Calculated properties

Formula  System  Method  Remark  Result
am-HfO2 with a surface F concentration of 6.7 at./nm²  Cl atom (bonded to Si, and to Hf of the surface) of intact adsorbed SiCl4, surface coverage 0.84 nm⁻²  r2SCAN on r2SCAN+rVV10 geometries  one small patch, and a learned potential made the glass; the surface is metastable, as it has a lower form; at best metastable, as a reacted form is lower  ground-state Bader charge of Cl -0.73 e; final-state partial charge on Cl from Bader analysis, including the charge of the core hole 0.00 e; change in adsorbate Bader electron population from the ground state to the core-hole state (overestimates electron transfer) 0.09
gaseous Ni(CO)2(PF3)  name: dicarbonyl(trifluorophosphine)nickel  binary-encounter-Bethe (BEB) theory on G0W0 levels//ωB97X-D3(BJ)  not checked against measurements  70 eV total electron ionisation (EI) cross-section 15.1 Å²; 100 eV total electron ionisation (EI) cross-section 16.0 Å²; 200 eV total electron ionisation (EI) cross-section 14.6 Å²; 500 eV total electron ionisation (EI) cross-section 9.80 Å²; 1000 eV total electron ionisation (EI) cross-section 6.30 Å²
amorphous In-Zn oxide (In:Zn = 1:1)  O atom (bonded to 1 In and 3 Zn at 1.99 to 2.26 Å), defect-free, quenched sample 6  HSE06 on r2SCAN geometries  such values missed their lab check; a learned potential made the glass  nuclear quadrupole coupling constant C_Q of ¹⁷O 4.24 MHz
bare (0001)-oriented cobalt surface  Si atom (bonded to 3 H and N, and to 2 Co of the surface) of intact adsorbed trisilylamine, surface coverage 1.19 nm⁻²  r2SCAN+rVV10  at best metastable, as a reacted form is lower  shortest Si–H bond 1.49 angstrom; max. Si-H bond distance 1.69 angstrom; d_Si-N 1.79 angstrom; adsorbate–surface Si–Co bond length 2.30 angstrom; height z (z = 0 at the top heavy atom of the adsorbate-free surface) 1.9 angstrom
germanium (100) surface in the 2×1 reconstruction with one hydrogen atom at each end of every dimer  etch step (*Ge)2(*GeH)Ge• + NF3(g) → (*Ge)2(*GeH)GeF + NF2(g) (the dangling bond taking F from NF3), in-plane cell area of 1.28 nm²  HSE06-D3(BJ)//r2SCAN+rVV10 with a ωB97M-V cluster correction  r2SCAN+rVV10 missed its lab check on barriers; semilocal DFT tends to lower or remove radicals' barriers  activation energy from the adsorbed state 0.44 eV; transition-state energy relative to the separated reactants 0.31 eV; ΔE‡_rev (adsorbed products → TS) 2.74 eV; overall energy barrier (largest increase from any state to a subsequent one, including desorption) 0.44 eV
hydroxylated wurtzite ZnO(0001), with 5.6 bridging OH per nm²  S atom (bonded to 2 H, and to Zn of the surface) of intact adsorbed H2S, coverage 0.92 per nm²  r2SCAN ΔSCF on r2SCAN+rVV10 geometries  its lab check passed, but had no case like this; the slab has an unscreened polarization field; the slab's own field lowers the top's lines by roughly 0.2 eV against the substrate's; at best metastable, as a reacted form is lower; a bond of the surface opens  S 2p3/2 binding energy (referenced to the vacuum level of the adsorbate-free surface, calibrated to one measured line) 167.86 eV
reaction of the SiGe oxide model cluster Ge(OH)F2-OSiH3 with HF and H3O⁺ in water that breaks the Ge–O bond  with 3 extra water molecules treated explicitly, 1 mol L⁻¹ preassembled etchant, via an associative pathway  ωB97M-V/C-PCM//B3LYP-D4  this method missed its lab check; in ωB97M-V/SMD it lies below a neighboring minimum, so is no barrier from that side  free energy of TS1 (Ge–F formation with H transfer) relative to the isolated reactants at 25 °C 36.7 kJ/mol; Gibbs free energy of TS3 (2 H transfers) relative to the separated reactants at 25 °C -8.8 kJ/mol
single Sr impurity in hydrogenated a-SiC with 42% H  charge state q = +2, electron chemical potential at midgap, average over the cells' most stable sites  DFT-r2SCAN  not checked against measurements; the glass is a bond-switching model  E_sol (ref. bulk Sr) 0.79 eV; E_sol (ref. free Sr atom) -1.04 eV